DFT results

At the PBE+U level, monoclinic SrCoAsO5 [C2] shows a formation energy of -2.08 eV per atom.

According to PBEsol, monoclinic GeHf5N8 [Pm] has a formation energy of -1.55 eV per atom.

At the PET-OMAD-S (machine-learned potential) level, hexagonal ordered Hg0.5Cd0.5S [P63mc] shows a formation energy of -0.41 eV per atom.

According to r²SCAN, monoclinic ordered CoGe0.25Si0.75 [P21] has a formation energy of -0.36 eV per atom.

According to optB88-vdW, MoTeSe [P3m1] has a formation energy of -0.22 eV per atom.

At the r²SCAN level, rhombohedral CuFeSe2 [R-3m] (initial symmetry R-3m) (remark: doubtful: it includes the strain energy of another functional's geometry) shows a formation energy of -0.11 eV per atom.

At the PW91 level, tetragonal ScH2F [P4/mmm] shows a formation energy of -1.57 eV per atom.

At the PBE level, CoPd [Pm-3m] shows a formation energy of 0.19 eV per atom.

At the AM05 level, hexagonal MnFeBi [P-62m] (remark: doubtful: it includes the strain energy of another functional's geometry) shows a formation energy of 0.68 eV per atom.

At the LDA level, trigonal InGa5As5Sb [P3m1] shows a formation energy of -0.22 eV per atom.

According to optB88-vdW, orthorhombic YScNi2Ga10 [Pmmm] has a formation energy of -0.42 eV per atom.

According to LDA, trigonal Sc4GeTe7 [P-3m1] has a formation energy of -1.05 eV per atom.

According to LDA, Pb3Si5 [P3m1] (remark: doubtful: it includes the strain energy of another functional's geometry) has a formation energy of 0.31 eV per atom.

At the r²SCAN level, hexagonal ordered ScIn0.5Ga0.5S3 [P-6m2] shows a formation energy of -1.31 eV per atom.

At the PBE+U level, hexagonal GdPd3Ga2 [P6/mmm] shows a formation energy of -0.73 eV per atom.

According to PBE, monoclinic Hf2ZrGeO8 [P2] has a formation energy of -2.97 eV per atom.